Simulation summary

amorphous phase of In-Ga-Zn-O with 2:3:1 cation stoichiometry, Ga atom (bonded to 4 O; 2.51 Å from the defect) at interstitial H (charge +1; as a hydroxyl; nearest metals Ga at 2.5 Å, In at 2.6 Å, Zn at 2.7 Å, In at 2.8 Å and Ga at 2.8 Å) by LAK on r2SCAN geometries (remark: such values missed their lab check; a learned potential made the glass) -> ⁷¹Ga quadrupolar coupling constant C_Q 24.2 MHz